Calculated properties

At the ωB97M-V//r2SCAN+rVV10 level, the reaction GeCl4 → GeCl3* + Cl* on amorphous HfO2 with 6.7 OH per nm² (1.19 nm² cell) (remark: r2SCAN+rVV10 missed its lab check on barriers; a higher saddle may lie on the way; a lower path may exist; one patch of a glass that a learned potential made) shows a transition-state energy relative to the adsorbed state of 0.57 eV and a transition-state energy referenced to the reactants at infinite separation of -0.75 eV.
At the transition-state theory on r2SCAN+rVV10 level, the reaction HfCp(OMe)3 → C8H13HfO3* + H* (by C-H scission; HfCp(OMe)3 = (cyclopentadienyl)trimethoxohafnium) on bare Cu(111) (0.88 nm² cell, gas at 10 Pa) (remark: this method missed its lab check on sticking probabilities; assumes that the H is carried off; crowded by its periodic images) shows a log10 of net reaction events per site per second at 150 °C, disregarding competing reactions of 0.0, a log10 of net reaction events per site per second at 250 °C, disregarding competing reactions of -0.6, a log10 of net reaction events per site per second at 350 °C, disregarding competing reactions of -1.1 and a log10 of net reaction events per site per second at 450 °C, disregarding competing reactions of -1.3.